DFT results

Within B2GP-PLYP-D3(BJ)//ωB97X-D3(BJ), the gas-phase ion-pair formation e⁻ + NHEt → MeCH=NH⁺ + H⁻ + e⁻ (parent molecule: ethylaminyl radical) (remark: not checked against measurements) is found to have a 0 K thermochemical limit for the reaction of 9.97 eV.
Within HISS, the H interstitial near the SiO2/4H-SiC(1-100) interface (0.1 Å into the 4H-SiC from interface 1, bonded to 1 O at charge +1, bonded to 1 O at charge -1) (remark: one site in one model; the H stays a proton, with its electrons on the stack's own atoms; its depth differs with its charge; the same calculation in HSE06 missed its lab check) is found to have a position of the 0/-1 charge transition level relative to the valence-band maximum of 4H-SiC of 2.93 eV.
ScBr3 adsorbed on Sc/Si-terminated ScSi(010) (axes c < a < b) was studied in r²SCAN+rVV10//rev-vdW-DF2 (remark: the same calculation in rev-vdW-DF2 missed its lab check on binding energies; the program warned about an electronic state), where its Gibbs adsorption energy within the harmonic approximation at 200 °C and 10 Pa equals -2.88 eV, its Gibbs adsorption energy within the harmonic approximation at 300 °C and 10 Pa equals -2.60 eV and its Gibbs adsorption energy within the harmonic approximation at 400 °C and 10 Pa equals -2.33 eV.
bulk ZnO (P63mc) in which hafnium occupies 6.25% of the zinc positions (impurity density 2.6×10²¹ cm⁻³) (periodic array of neutral dopants, at the undoped r2SCAN lattice) was studied in r2SCAN meta-GGA (remark: the same calculation in HSE06 missed its lab check), where its spin-orbit-induced relative change in m*_opt of the undoped host at equivalent rigid-band electron doping equals 0.0 %.
the cleavage of the Ta–O bond by HF in water for the TaO(OH)2-OTaO(OH)2 cluster model of Ta2O5 (3 further explicit waters, etchant at 1 mol/L, a path on which the metal first binds the new group) was studied in LC-ωPBE-D3(BJ)/SMD//B3LYP-D4 (remark: this method missed its lab check; includes the metal's uptake of water; the metal may hold too few waters; forms with a further bridge, which can be much lower, were left out), where its Gibbs free energy of the product complex relative to the separated reactants at 25 °C equals -85.3 kJ/mol.
Within harmonic transition-state theory on rev-vdW-DF2, the reaction CO* → C* + O* on Ir(111) precovered with 3.9 CH per nm² (1.03 nm² cell) (remark: this method missed its lab check on clean surfaces' barriers) is found to have a log10 of the forward rate constant in s⁻¹ at 200 °C of -23.7, a log10 of the forward rate constant in s⁻¹ at 300 °C of -17.5, a log10 of the forward rate constant in s⁻¹ at 400 °C of -13.1, a log10 of the reverse reaction rate per site in s⁻¹ at unit coverages and 300 °C of -2.1 and a log10(reaction probability per collision from the gas) at 300 °C, site blocking by the layer ignored of -16.4.
Within r²SCAN+rVV10, SiH4 adsorbed on fluorinated rutile TiO2(110) with 5.2 terminal and 5.2 bridging F per nm² (coverage 0.87 per nm², intact) (remark: the surface is metastable, as it has a lower form; at best metastable, as a reacted form is lower in r2SCAN+rVV10) is found to have a surface preparation energy (distortion to the adsorption geometry) of 0.00 eV, a distortion energy of the adsorbate, E_dist,ads of 0.00 eV, an interaction energy between the deformed adsorbate and the deformed surface of -0.18 eV, an Ec^nl contribution to E_ads of -0.13 eV, a ΔZPE of adsorption of 0.04 eV and a largest harmonic wavenumber of the adsorbed species of 2249 1/cm.
Within r²SCAN+rVV10//rev-vdW-DF2, SiI4 on the mixed cobalt/silicon-terminated CoSi (100) surface (remark: the same calculation in rev-vdW-DF2 missed its lab check on binding energies; an adsorbate has partly split; the slab's lower magnetic state isn't used) is found to have a Gibbs adsorption energy within the harmonic approximation at 200 °C and 10 Pa of -2.24 eV, a Gibbs adsorption energy within the harmonic approximation at 300 °C and 10 Pa of -1.99 eV and a Gibbs adsorption energy within the harmonic approximation at 400 °C and 10 Pa of -1.73 eV.
Within r²SCAN+rVV10//rev-vdW-DF2, an adlayer of NH2 on Ni(111) (0.85 nm² cell) (remark: not checked against measurements) is found to have a mean energy of formation per adsorbate from NH3(g) and H2(g) at 1.2 per nm² of -0.50 eV, a mean energy of formation per adsorbate from NH3(g) and H2(g) at 2.4 per nm² of -0.53 eV, a mean energy of formation per adsorbate from NH3(g) and H2(g) at 3.5 per nm² of -0.49 eV, a mean energy of formation per adsorbate from NH3(g) and H2(g) at 4.7 per nm² of -0.49 eV, a mean energy of formation per adsorbate from NH3(g) and H2(g) at 7.1 per nm² of -0.47 eV and a mean energy of formation per adsorbate from NH3(g) and H2(g) at 8.3 per nm² of -0.48 eV.
Within r²SCAN+rVV10, HfI4 adsorbed on a full inhibitor layer of pyridine (bound by pyridine → C5H4N* + ½ H2; 4.7 per nm²) on bare Cu(111) surface (1.48 nm² cell) is found to have a shortest distance from the molecule's I to an inhibitor's H of 3.23 Å, a height of the precursor Hf atom above the topmost heavy atom of the undisturbed layer of 4.1 Å and a net charge of the adsorbed molecule by Bader charge analysis of -0.25 e.
wurtzite AlN with Sc on 50% of the cation sites, with the dopants filling whole columns along c (stress-free, Al24Sc24N48 cell, single domain) was studied in r²SCAN+rVV10 (remark: functionals disagree widely), where its d33,f (clamped film, along c) equals 26.02 pm/V.
Within DFT (PBEsol), polar o-Hf0.5Zr0.5O2 with 12.5% of the cations replaced by Y and 3.12% of the O sites left vacant as compensation (stress-free, one quasi-random Hf14Zr14Y4O62 cell, single domain, axis 1 the long one and 3 along the polarization as counted from fluorite) (remark: not checked against measurements) is found to have a d31 piezoelectric coefficient of 3.3 pm/V, a d32 piezoelectric coefficient of -3.6 pm/V, a d15 piezoelectric coefficient of 4.7 pm/V and a d24 piezoelectric coefficient of 11.6 pm/V.
Bis(tert-butylimido)bis(dimethylamido)molybdenum adsorbed on a full inhibitor layer of butanal (bound by butanal → C4H7O* + ½ H2; 4.0 per nm²) on bare W(110) (1.48 nm² cell) was studied in optB88-vdW//r²SCAN+rVV10 (remark: not checked against measurements), where its molecular E_ads, negative for exothermic adsorption equals -0.98 eV.
an isolated slab with 6 metal-atom layers built from bulk ferroelectric Pca21 ZrO2 in the (100) orientation (polar axis c, 1×2 cell, bare, doped with 1 Sr for Zr and 1 O vacancy per 51 Å² cell, dopants in the second cation layer) was studied in LDA on r²SCAN+rVV10 geometries (remark: the same calculation in r2SCAN+rVV10 missed its lab check; includes a move of the O vacancy to the surface; the doped film is only metastable with the dopants in the middle), where its segregation energy from the film's middle (negative if favorable) equals -0.830 eV per Sr.
Within transition-state theory on r²SCAN+rVV10, the reaction [C6H17NSi2]H* + Ru(EtCp)2 → [C6H17NSi2]Ru(EtCp)* + EtCpH (Ru(EtCp)2 = bis(ethylcyclopentadienyl)ruthenium) at a full inhibitor layer of hexamethyldisilazane (bound by SiMe3(NHSiMe3) → Si2C6H18N* + ½ H2; 1.9 per nm²), less one molecule per cell, on bare Ru(0001) surface (1.57 nm² cell, gas at 10 Pa) (remark: not checked against measurements; other bonds change too; the product can fall back, so it assumes a further step that takes 1 s; with estimated vibrations) is found to have a log10(r_net / s⁻¹) per site at 150 °C, competing reactions neglected of -21.9, a log10(r_net / s⁻¹) per site at 250 °C, competing reactions neglected of -17.8 and a log10(r_net / s⁻¹) per site at 350 °C, competing reactions neglected of -14.7.
polar orthorhombic (Pca21) ZrO2 with Sm on 12.5% of the cation sites and compensating vacancies on 3.12% of the O sites (stress-free, one quasi-random Zr28Sm4O62 cell) was studied in r²SCAN+rVV10 (remark: a more distorted form of the stress-free polar phase is lower), where its CN_eff(Sm) equals 7.0, its average first-shell bond length of Sm equals 2.355 Å, its CN_eff(Zr) equals 6.5, its average first-shell bond length of Zr equals 2.138 Å, its CN_eff(O) equals 3.3 and its average first-shell bond length of O equals 2.151 Å.
Within r²SCAN with HSE06 band edges, interstitial K in HfO2 (Pca21) (in the growth that favours it most, with chemical potentials relative to the elements of 0 eV for K) (remark: a lower state may be missing; not checked against measurements) is found to have an E_f(q = +1, EF = E_VBM) of 3.01 eV and a formation energy (EF = Eg/2) of 6.05 eV.
(Zn, Si) co-doped layered hexagonal AlN with 8.33% Zn and 8.33% Si on the cation sites, layers held flat (clamped to the wurtzite phase's (0001) plane at -2% biaxial strain, one quasi-random Al40Zn4Si4N48 cell) was studied in r²SCAN+rVV10, where its CN_eff(Al) equals 3.2, its average first-shell bond length of Al equals 1.778 Å, its CN_eff(Zn) equals 3.1, its average first-shell bond length of Zn equals 1.853 Å, its CN_eff(Si) equals 3.2 and its average first-shell bond length of Si equals 1.680 Å.
The reaction O-H* + HfCp(NMe2)3 → O-Hf(C5H5)(NMe2)2* + HNMe2 (HfCp(NMe2)3 = (cyclopentadienyl)tris(dimethylamido)hafnium) at a full inhibitor layer of methanesulfonic acid (bound by MeSO3H + OH* → CH3SO3* + H2O; 3.4 per nm²), less one molecule per cell, on a-SiO2 (4.1 OH/nm²) (1.45 nm² cell, gas at 10 Pa) was studied in transition-state theory on rev-vdW-DF2//r²SCAN+rVV10 (remark: not checked against measurements; a spectator ligand has slipped on or left its metal; an unconfirmed saddle; one patch of a glass that a learned potential made; the slab has a lower form; with estimated vibrations), where its log10 of the rate constant of the reverse reaction in s⁻¹ at 250 °C equals 11.0.
surface decomposition of WOCl3* to WCl3* + O* on the Si termination of tetragonal-phase WSi2(112) was studied in r²SCAN+rVV10//rev-vdW-DF2 (remark: this method puts whole depositions too far uphill; the surface itself rearranges), where its ΔrE for separately adsorbed species equals -1.19 eV.
Within DFT-LDA, m-phase ZrO2 (P21/c) with a tellurium content of 12.5% of all cations (stress-free, one quasi-random Zr28Te4O64 cell) (remark: not checked against measurements) is found to have a short lattice constant of the pseudocubic cell of 5.131 Å, an intermediate-length cell edge in the pseudocubic setting of 5.176 Å and a longest edge of the pseudocubic cell of 5.318 Å.
Within ωB97X-D3(BJ), gaseous Si(OCH3)(OSiH3)2(OSi(OCH3)2(CH2CH2CH3)) is found to have a μ of 1.64 D.
Within r2SCAN meta-GGA, zincblende AlN with 8.33% Y cation substitution (stress-free, one quasi-random Al44Y4N48 cell) (remark: not checked against measurements) is found to have a relative energy with respect to the wurtzite phase of 91.7 meV per formula unit.
Within scalar-relativistic LDA, an isolated pair of neutral Be and Tc atoms (lowest electronic state found, classical scattering by the repulsive part of the potential, by centre-of-mass energy) (remark: not checked against measurements) is found to have a σMT(E = 100 eV) of 2.13 Å², a σMT(E = 300 eV) of 1.18 Å², a σMT(E = 1000 eV) of 0.531 Å² and a σMT(E = 3000 eV) of 0.219 Å².